Computed values

[RPBE ΔSCF on r2SCAN+rVV10 geometries] Ir(111), with a quarter layer of O in fcc hollows (2×2), surface Ir atom (bonded to H, O and 9 Ir; 1.2 Å below the adsorbate-free surface's top heavy atom; one of 2 alike) beside reacted H2 (split into 2 × H (on Ir)), coverage 0.98 per nm² (remark: other products may be lower): Ir 4f7/2 BE (vs. EF, one-point calibration to experiment) = 60.67 eV, Ir 4f7/2 BE shift from the substrate signal = -0.14 eV